{"formula": "cubic SiO2", "sg": "I-43m, #217", "xc": "HSE", "calculated electronic band gap [eV]": 7.49, "observed": "SiO2 (phase not stated): band gap = 9.0 eV (indirect)"}
{"formula": "trigonal Zr9O2N4", "sg": "P-3c1, #165", "xc": "r²SCAN", "plasma energy ħω_p (r2SCAN) [eV]": 2.72, "electrical resistivity of a square nanowire 8 nm wide at 300 K (r2SCAN) [uOhm cm]": 62.1, "ρ_ph(77 K) from Ziman's formula with r2SCAN [uOhm cm]": 6.38, "Drude relaxation time at 300 K (r2SCAN) [fs]": 10.4, "phonon-limited TCR at 300 K [% per K]": 0.410, "resistivity ratio of the least conductive to the most conductive direction at the r2SCAN level": 1.56}
{"formula": "orthorhombic Cd2BaSb2", "sg": "Pnma, #62", "case": "temperature: 600, bands: hse06, carriers: electrons, doping: 19", "xc": "AMSET without the carriers' screening of phonons (r²SCAN's bands fitted to HSE06's, with spin-orbit coupling)", "AMSET-predicted Seebeck coefficient α at 600 K for 10¹⁹ cm⁻³ electron doping [μV K⁻¹]": -315, "AMSET-calculated power factor (PF) at 600 K, maximised over electron concentration [μW/(cm K²)]": 20.9, "AMSET-calculated best-axis power factor (PF) at 600 K, maximized over electron concentration [μW/(cm K²)]": 50.1, "n-type power factor anisotropy at 600 K (AMSET, best-axis peak over worst-axis value at the same doping)": 8.4, "maximum n-type thermoelectric figure of merit at 600 K for an assumed κ_L": 0.76}
{"formula": "Ag5Au5Ga2Al33N35", "sg": "P3m1", "case": "wavelength: 555, thickness: 200", "xc": "r²SCAN, from the optical spectrum", "intraband plasma energy ħω_p [eV]": 2.82}
{"formula": "AgZn2AlO4", "sg": "I-42m", "case": "(101) surface", "xc": "r²SCAN", "ionisation energy [eV]": 5.81}
{"formula": "cubic Al4Be3LiB4", "sg": "P-43m, #215", "xc": "r²SCAN", "E_f [eV atom⁻¹]": -0.07}
{"formula": "trigonal In2O", "sg": "P-3m1, #164", "xc": "r²SCAN+rVV10", "E_f [eV atom⁻¹]": -0.77}
{"formula": "CuGaSi2As4", "sg": "I-42m", "case": "temperature: 600, bands: hse06, carriers: holes, doping: 19", "xc": "strained cells' stresses (r²SCAN)", "longitudinal modulus used as AMSET input [GPa]": 147}
{"formula": "monoclinic SnP2S6", "sg": "Cc, #9", "xc": "r²SCAN+rVV10", "K_0 [GPa]": 20}
{"formula": "monoclinic Al4SiO8", "sg": "C2/m, #12", "xc": "r²SCAN", "magnetization M [μB/atom]": 0.00}
{"formula": "AgAuGa2Te4", "sg": "Pc", "xc": "r²SCAN+rVV10", "calculated direct gap E_g^dir [eV]": 0.43}
{"formula": "orthorhombic AgYCsTe3(0 1 1) surface", "sg": "Cmcm, #63", "xc": "r²SCAN+rVV10", "WF [eV]": 5.25}
{"formula": "tetragonal Ga2LiSbTe2", "sg": "I-4m2, #119", "xc": "r²SCAN+rVV10, without spin-orbit coupling, over all directions", "electron band mass [m0]": 0.12}
{"formula": "monoclinic Sc2Mg2LiAsS4", "sg": "C2/m, #12", "xc": "TASK", "calculated difference between the minimum direct gap and the fundamental gap with the TASK functional [eV]": 0.19}
{"formula": "tetragonal Bi3SrBa6F8(1 0 2) surface", "sg": "P4mm, #99", "xc": "r²SCAN+rVV10", "specific surface energy [J/m²]": 0.56}
{"formula": "rhombohedral Al5Ag", "sg": "R-3m, #166", "xc": "revTPSS", "calculated density [g/cm³]": 4.16, "density of states at the Fermi energy [per eV per atom]": 0.31}
{"formula": "Ni5GeO8", "sg": "C2/m", "xc": "r²SCAN+U", "calculated direct gap E_g^dir [eV]": 0.57}
{"formula": "half-Heusler BiNiLu(1 1 0) surface", "case": "treated as non-magnetic", "xc": "r²SCAN", "WF [eV]": 3.65}
{"formula": "orthorhombic RuTiYO6", "sg": "Pna2_1, #33", "xc": "HSE06, on the structure from r²SCAN, of the electrons alone, at long wavelengths", "refractive index n": 2.550, "Δn": 0.273}
{"formula": "tetragonal Ni3H2Se", "sg": "P4/nmm, #129", "xc": "GGA-PBEsol", "shear modulus of elasticity [GPa]": 37, "Young's modulus (Y) [GPa]": 92}
{"formula": "hexagonal Hf3CsSb5", "sg": "P6/mmm, #191", "xc": "r²SCAN", "calculated density [g/cm³]": 7.35, "energy relative to the most stable decomposition products [meV/atom]": 124, "cohesion energy [eV atom⁻¹]": 4.08, "density of states at the Fermi energy [per eV per atom]": 0.57}
{"formula": "tetragonal HfMgN2", "sg": "I4_1/amd, #141", "xc": "Meep, on r²SCAN with the gap of HSE06", "efficiency η of a metalens zone (λ = 633 nm) [%]": 73}
{"formula": "CaTa3ON5", "sg": "P31", "case": "pair: N O", "xc": "PET-MAD, in a cluster expansion on structures that the potential relaxed and DFT didn't", "cluster-expansion ordering energy based on a machine-learned interatomic potential [meV/atom]": 28}
{"formula": "rhombohedral ScTe", "sg": "R-3m, #166", "xc": "G0W0 from r²SCAN", "hot-electron lifetime at 2 eV (G0W0) [fs]": 1.7, "λ_IMFP of electrons at an energy of 2 eV (G0W0) [nm]": 0.4, "λ_IMFP of electrons at an energy of 5 eV (G0W0) [nm]": 0.5, "G0W0 hole lifetime at 2 eV [fs]": 13.4, "G0W0 hole inelastic mean free path at 2 eV [nm]": 6.4}